DFT results

According to HSE06, the V_Ti^0 defect (site 2 of 2) in monoclinic Hf3Zr3Ti2N8 (space group Cm, no. 8) (48-site supercell) has a DOS within ~0.4 eV of E_F of 0.253 states/eV per atom. At the vdW-DF level, the V_Sc^0 defect in tetragonal Sr3Sc2Cu2O5Se2 (space group I4/mmm, no. 139) (28-site supercell) (remark: doubtful: the moment doesn't fit the electron count, so bands are partly filled on this k-mesh) shows a total spin moment m_s of the cell of 0.787 μ_B and a maximum local spin moment of 0.336 μ_B.